Calculated properties

r2SCAN+rVV10 gives monoclinic SnTe$_3$Y [C2/m, monoclinic] an elastic constant (C11) of 51.9 GPa, an elastic constant (C12) of 26.2 GPa, an elastic constant (C13) of 28.8 GPa, an elastic constant (C22) of 48.8 GPa, an elastic constant (C23) of 25.6 GPa and an elastic constant (C33) of 80.4 GPa.
r2SCAN+rVV10 gives triclinic I$_{10}$OsY$_6$ [P$\bar{1}$, triclinic] a volume of 36.9 Å³ per atom.